Sc2SiGeSe6 in R3, under biaxial strain of -1.5% in the (0001) plane
functional: HSE06+D3(BJ)
computed band gap Eg: 1.70 eV

CsRb3H4Se4 in P1
functional: DD-RSH-CAM
computed band gap Eg: 5.24 eV

Mo3TeS8 in R-3m
functional: rev-vdW-DF2
computed band gap Eg: 0.00 eV

Be4Si3CN8 in C2, -1.2% uniaxial strain along [001]
functional: B3LYP
computed band gap Eg: 5.52 eV